DFT results

* RuRhZnSn [F-43m, No. 216]: r²SCAN+SOC mean atomic volume 14.9 Å³ per atom
* InB5Sb6 [P3m1, No. 156]: PET-OMAD-S (machine-learned potential) mean atomic volume 20.1 Å³ per atom